{"compound": "bare TiN(100) surface", "system": "bis(cyclopentadienyl)nickel adsorbed on a full inhibitor layer of butanethiol (bound by BuSH → C4H9S* + ½ H2; 5.6 per nm²), less one molecule per cell,, A = 1.78 nm² per cell", "method": "r2SCAN+rVV10", "remark": "the reference layer relaxed to a lower form", "interatomic distance of the closest molecule–inhibitor hydrogen–hydrogen pair [Å]": 2.19, "precursor Ni height above the top non-hydrogen atom of the undisturbed layer [Å]": 2.1, "Bader charge of the adsorbate [e]": 0.02}